{"formula": "AuPt2Te3", "sg": "P-3m1", "case": "Se_Te center, 1 in every 18 substituted", "xc": "WC", "density of states within about 0.4 eV of the Fermi level [states/eV per atom]": 0.391}